Computed values

## gas-phase dissociation FeCp(NH2) → Fe(NH2) + Cp
CCSD(T)//ωB97X-D3(BJ) results
remark: not checked against measurements; a ground state's spin is unsure
bond dissociation energy (BDE) at 0 K: 3.92 eV

## intermediate in the gas-phase exchange of ligands between MoO2I2 and BCl3 to give MoO2ClI and BCl2I, singlet state, old and new bonds both present
ωB97M-V//ωB97X-D3(BJ) results
remark: not checked against measurements
enthalpy relative to the separated reactants at 298 K: 43.1 kJ/mol

## amorphous In-Ga-Zn-O (In:Ga:Zn = 3:1:1), O atom (neighbours In at 2.05 Å (which has 6 O), In at 2.05 Å (6 O), In at 2.11 Å (6 O)), melt-quench model no. 7, without defects
r2SCAN ΔSCF results
remark: not checked against measurements; a learned potential made the glass
ΔEB(O 1s) with respect to the pristine-film O average: -0.23 eV

## amorphous Ga-Zn oxide (Ga:Zn = 2:1), O atom (bonded to 3 Ga; 2.97 Å from the defect) at interstitial H (charge +1; as a hydroxyl; nearest metals Ga at 2.4 Å, Zn at 2.4 Å, Ga at 2.6 Å, Ga at 3.1 Å and Ga at 3.3 Å)
r²SCAN results
remark: such values missed their lab check; a learned potential made the glass
¹⁷O QCC (C_Q): 6.91 MHz
quadrupole asymmetry parameter η: 0.31

## anatase TiO2(001) surface hydroxylated with 4.7 singly coordinated (terminal) OH per nm², reaction O-H* + SiH2Cl2 → O-SiH2Cl* + HCl (first ligand exchange), lateral cell area of 1.28 nm²
RPBE//r2SCAN+rVV10 results
remark: not checked against measurements; a more strongly bound state lies off this path
adsorption energy before reaction (negative if bound): 0.21 eV

## Pca2₁ HfO2 with 6.25% Gd on cation sites, compensated by vacancies on 1.56% of O sites, ε = +3% (biaxial), (001) film, Hf30Gd2O63 SQS supercell, uniform P reversal, oxygen moving across the cation planes via a Pbcm structure
GGA-PBEsol results
remark: not checked against measurements
switching barrier Eb: 169.3 meV per formula unit
relative energy of the reversed state (initial state = 0, dopants not redistributed): 5.0 meV per formula unit
Ps along c (ΔP/2): 72.7 μC cm⁻²

## the reaction Hf(CH3O)(MeCp)2N* → Hf(MeCp)2N* + CH3O* on Hf/N-terminated HfN(100)
harmonic transition-state theory on rev-vdW-DF2 results
remark: this method missed its lab check on barriers
lg(k_fwd/s⁻¹) at 200 °C: 0.6
lg(k_fwd/s⁻¹) at 300 °C: 2.9
lg(k_fwd/s⁻¹) at 400 °C: 4.6

## HCOOH* → HCOO* + H* on Ir(211) precovered with 9.1 CO/nm², lateral cell area: 1.09 nm²
r2SCAN+rVV10//rev-vdW-DF2 results
remark: not checked against measurements
ΔE of reaction with adsorbates at infinite separation: -0.70 eV

## amorphous Y2Si2O7, one Ar atom, at one cell's lowest site, centred 2.56 Å from the nearest atom of the undisturbed glass, closest contact Ar to O 2.74 Å, at rest
r2SCAN+rVV10 results
remark: a learned potential made the glass
highest harmonic vibrational wavenumber of the guest in the rigid glass: 180 cm-1
guest harm. vib. freq. (2nd highest, glass fixed): 150 cm-1
guest harm. vib. freq. (3rd highest, glass fixed): 80 cm-1

## amorphous In-Zn oxide (In:Zn = 5:1), Zn atom (bonded to 5 O; 2.67 Å from the defect) at interstitial H (charge -1; as H on metal; nearest metals In at 1.9 Å, In at 2.0 Å, Zn at 2.7 Å, In at 2.9 Å and In at 3.5 Å)
r²SCAN results
remark: such values missed their lab check; a learned potential made the glass; usually not the lowest form at this charge; includes a lasting rearrangement of the glass
zinc-67 quadrupolar coupling C_Q: -17.4 MHz
quadrupole asymmetry parameter η: 0.78

## Si-I, Au-Ge pair (Au_Si–Ge_Si), spin-polarized, total moment 3 μB at charge state 0 and 2 μB at charge state -1, not the lowest-energy structure but a metastable one at charge state -1
HISS results
remark: the spin is unsure; the pair isn't bound at some charges; this method missed its lab check
trap level Et − Ev (0/1-): 0.95 eV
trap depth Ec − Et (0/1-): 0.47 eV

## the aqueous equilibrium [Ge(H2O)4]²⁺ + C6H4O2²⁻ ⇌ [Ge(C6H4O2)(H2O)] + 3 H2O, ligand, in any protonation state: catecholate
PBE0-D3(BJ)/SMD//B3LYP-D4 with 12 explicit outer waters results
remark: the same calculation in ωB97M-V/SMD missed its lab check; the method's mean absolute error on like measurements is 3.3 log units
decadic logarithm of the complexation constant at 25 °C: 28.0

## gas-phase dissociation Fe(iPr-amd)2⁻ → Fe(iPr-amd) + iPr-amd⁻, iPr-amd: N,N'-diisopropylacetamidinato
ωB97M-V//ωB97X-D3(BJ) results
remark: not checked against measurements; a ground state's spin is unsure; more diffuse functions might bind the anion more; the ion is at best metastable
dissociation energy at 0 K: 2.27 eV

## O vacancy with added H and F near the interface of amorphous Al2O3 on β-Ga2O3(-201), β-Ga2O3, d = 1.1 Å from interface 1
r²SCAN results
remark: one site in one model; its depth differs with its charge; not checked against measurements
passivation reaction energy (negative if exothermic) exchanging atoms with H2 molecules and F2 molecules (Fermi level at mid-gap of β-Ga2O3): -5.54 eV
passivation reaction energy (negative if exothermic) from HF (Fermi level at mid-gap of β-Ga2O3): -2.73 eV

## amorphous In-Ga-Zn-O (In:Ga:Zn = 2:3:1), O atom (bonded to 2 In and 2 Ga; 3.19 Å from the defect) at interstitial H (charge -1; as a hydroxyl; nearest metals In at 2.3 Å, Ga at 2.5 Å, Ga at 2.6 Å, Ga at 2.7 Å and Zn at 3.0 Å)
LAK on r2SCAN geometries results
remark: such values missed their lab check; a learned potential made the glass; metals trap two of the electrons, and in HSE06 such forms are almost never as stable as charge +1; includes a lasting rearrangement of the glass
¹⁷O QCC (C_Q): 2.71 MHz

## InF3(01-12), ligand transfer F* + AlCl(CH3)2 → CH3* + AlFCl(CH3), which hands CH3 to a top In atom (originally bonded to 6 F; already with 1 CH3 in place of as many F), A = 1.17 nm² per surface cell
ωB97M-V//r2SCAN+rVV10 results
remark: r2SCAN+rVV10 missed its lab check on barriers; a higher saddle may lie on the way; a lower path may exist; the barrier may be largely the molecule's release from another site
barrier height measured from the adsorbed state: 2.33 eV
transition-state energy vs. reactants at infinite separation: -0.03 eV